LaCoZn (P-62m), on the lattice of LaIrZn / HLE17 / density of states within about 0.2 eV of the Fermi level: 0.794 states/eV per atom
Si3U (No. 221), (001)-plane biaxial strain: +0.5% / OFR2 / density of states within about 0.2 eV of the Fermi level: 0.748 states/eV per atom / mean Fermi velocity: 4.296 10⁵ m/s / energy relative to the unstrained cell: 0.401 meV/atom / mean in-plane stress, positive in tension: 1.353 GPa
Ge2PbSi (No. 25), (001)-plane biaxial strain: -1.5% / LDA / density of states within about 0.2 eV of the Fermi level: 0.134 states/eV per atom
AgPt2Ru3 (No. 8), (001)-plane biaxial strain: +1% / PBEsol / density of states within about 0.2 eV of the Fermi level: 1.173 states/eV per atom / energy relative to the unstrained cell: 4.496 meV/atom / mean in-plane stress, positive in tension: 4.895 GPa
Sc2PtGa (P4/mmm), on the lattice of Sc2CoGa / PBEsol / density of states within about 0.2 eV of the Fermi level: 0.529 states/eV per atom / mean Fermi velocity: 3.989 10⁵ m/s / Poisson's ratio (Hill average): 0.367 / longitudinal speed of sound in a polycrystal: 4.791 km/s / transverse speed of sound in a polycrystal: 2.198 km/s / elastic Debye temperature: 289.7 K
Al2B2Ru (No. 127) / PBEsol / density of states within about 0.2 eV of the Fermi level: 0.240 states/eV per atom / shear modulus (Hill average): 120.8 GPa / Young's modulus (Hill average): 306.2 GPa / elastic constant C11: 503.3 GPa / elastic constant C12: 106.7 GPa / elastic constant C13: 97.63 GPa
ThSi2-type YSi2 (I41/amd), -0.5% biaxial strain in the (110) plane / r2SCAN / density of states within about 0.2 eV of the Fermi level: 0.407 states/eV per atom / energy relative to the unstrained cell: 0.500 meV/atom / mean in-plane stress, positive in tension: -0.872 GPa
Ag2CuSiTe4 (I-42m) / r2SCAN / density of states within about 0.2 eV of the Fermi level: 0.496 states/eV per atom
Co3Ru (No. 187) / rVV10 / density of states within about 0.2 eV of the Fermi level: 1.086 states/eV per atom / mean Fermi velocity: 3.164 10⁵ m/s / spin polarisation near the Fermi level: -21.95 % / largest spin moment on one atom: 1.698 μB / magnetocrystalline anisotropy (positive for an easy axis): -0.056 meV/atom / magnetocrystalline anisotropy per volume (positive for an easy axis): -0.759 MJ/m³
AgAuO2 (No. 63) / PBEsol / density of states within about 0.2 eV of the Fermi level: 0.155 states/eV per atom
AlCHf4N4 (No. 107) / MS0 / density of states within about 0.2 eV of the Fermi level: 0.193 states/eV per atom
AsSc4Se3 (No. 65), -1.5% axial strain in the [010] direction / HLE17 / density of states within about 0.2 eV of the Fermi level: 0.627 states/eV per atom
CCuNb2S2 (No. 156) / r2SCAN / density of states within about 0.2 eV of the Fermi level: 0.262 states/eV per atom / shear modulus (Hill average): 78.11 GPa / Young's modulus (Hill average): 202.3 GPa / elastic constant C11: 268.1 GPa / elastic constant C12: 92.27 GPa / elastic constant C13: 115.6 GPa
GaMnO3 (No. 194) / WC / density of states within about 0.2 eV of the Fermi level: 0.259 states/eV per atom / spin polarisation near the Fermi level: 100 % / largest spin moment on one atom: 3.709 μB
Al4AsAu3BaSr (No. 25) / MS-PBEl / density of states within about 0.2 eV of the Fermi level: 0.477 states/eV per atom
NbCo3 (I4/mmm), at 6 GPa / PBEsol / density of states within about 0.2 eV of the Fermi level: 1.124 states/eV per atom / mean Fermi velocity: 2.412 10⁵ m/s / spin polarisation near the Fermi level: -17.85 % / largest spin moment on one atom: 0.805 μB / magnetocrystalline anisotropy (positive for an easy axis): 0.034 meV/atom / magnetocrystalline anisotropy per volume (positive for an easy axis): 0.476 MJ/m³